At the r2SCAN+rVV10 level, Y2GaTe (Cmcm) shows a ΔE_f of -1.2 eV per atom.

According to r2SCAN+rVV10, BaHf6N8 (Pmm2) has a ΔE_f of -1.9 eV per atom.

At the r2SCAN+rVV10 level, SrPH (R3m) shows a ΔE_f of -0.9 eV per atom.

According to r2SCAN+rVV10, Ba5Ag2As2S (C2/m) has a ΔE_f of -1.1 eV per atom.

According to r2SCAN, MgIn30MoO32 (P4mm) has a ΔE_f of -1.5 eV per atom.

According to r2SCAN, Li15MnPO7 (P1) has a ΔE_f of -1.7 eV per atom.

At the HSE06 level, KCuHfSe3 (Cmcm) shows a ΔE_f of -1.3 eV per atom.

At the r2SCAN+U level, NaNi2Al2Ge2SbO12 (P-1) shows a ΔE_f of -2.1 eV per atom.

At the r2SCAN level, half-Heusler ScNiSb shows a ΔE_f of -1.0 eV per atom.

According to r2SCAN, CaMgCuH5 (Ama2) has a ΔE_f of -0.3 eV per atom.

At the r2SCAN level, MgScTe2 (R-3m) shows a ΔE_f of -1.1 eV per atom.

According to r2SCAN, Mn8Co15AuSn8 (F-43m) has a ΔE_f of -0.1 eV per atom.

According to r2SCAN, CsLa3Ir3Si10 (Cmcm) has a ΔE_f of -0.8 eV per atom.

According to r2SCAN, V10FeAl (P-3m1) has a ΔE_f of -0.1 eV per atom.

At the r2SCAN level, NaLi4CuAs2 (R-3m) shows a ΔE_f of -0.6 eV per atom.

At the HSE06+D3 level, Cs2SnTe3 (C2/m) shows a ΔE_f of -0.8 eV per atom.